Calculated properties

Compound & Symmetry & System & Method & Remark & Result \\
\hline
Ba$_2$CaMgN$_8$ & C2 & - & DFT-PBEsol & - & calculated E$_{gap}$ 0.0 eV \\
KNdSe$_2$ & R$\bar{3}$m & - & DFT-r2SCAN & without LO-TO splitting & highest optical phonon frequency at Γ 171 1/cm \\
LaYPdZn & F$\bar{4}$3m & - & DFT-PBEsol & - & formation enthalpy -0.5 eV/atom \\
HfFeCoGa & F$\bar{4}$3m & - & DFT (LDA) & without LO-TO splitting & highest optical phonon frequency at Γ 250 1/cm \\
KGaGe & P6$_3$/mmc & - & EV93 & - & hole conductivity effective mass (directional harmonic mean) 0.072 m_e \\
Ba$_6$Sr$_2$MgCa$_3$ & Imm2 & under uniaxial strain of -0.75% in the [100] direction & PET-MAD-S 1.6 (machine-learned potential) & without LO-TO splitting & highest optical phonon frequency at Γ 123 1/cm \\
CdZnIn$_4$O$_8$ & R3m & - & DFT-PBEsol & doubtful & hole conductivity effective mass (directional harmonic mean) 1.401 m_e \\
Fr2Tl2I3Br & Pm & -1% uniaxial strain along [001] & DFT-HSE06 & - & calculated min. direct gap 3.783 eV \\